Calculated properties

Task: estimate the PBEsol on HSE06 geometries result for the silicon-fluorine pair (Si_Ge–F_O) in α-quartz GeO2 (charge 0, spin 1/2, about C1 symmetry, nucleus: Ge with 3 O at 1.77 to 1.78 Å, with the most spin) (remark: this charge is never the stable one).
Answer: germanium-73 quadrupole coupling constant (QCC) -13.8 MHz and site spin magnetisation (Voronoi-cell integration) 0.434 electrons

Q: What does r²SCAN on HSE06 geometries give for the lanthanum-germanium pair (La_Al–Ge_Al) in alpha-Al2O3 (charge +2, spin 1/2, about C1 symmetry, nucleus: Ge with 6 O at 1.87 to 1.94 Å, part of the defect, 5.34 Å from the atom with the most spin)?
A: The germanium-73 quadrupole coupling constant (QCC) is -4.27 MHz and the site spin magnetisation (Voronoi-cell integration) is 0.000 electrons.

Q: What does HSE06 give for Ge on Si's site next to Hf on Si's site in alpha-quartz SiO2 (space group P3221) (charge -1, spin 1/2, about C1 symmetry, nucleus: Ge with 4 O at 1.79 to 1.96 Å, part of the defect and with the most spin) (remark: a lower, rearranged state exists)?
A: The germanium-73 quadrupole coupling constant (QCC) is 41.5 MHz, the EFG asymmetry parameter η is 0.46, the site spin magnetisation (Voronoi-cell integration) is 0.537 electrons, the spin-up minus spin-down s occupation in the atom's PAW sphere is 0.218 electrons, the p-orbital spin population in the atom's PAW sphere is 0.142 electrons and the d-orbital spin population in the atom's PAW sphere is 0.011 electrons.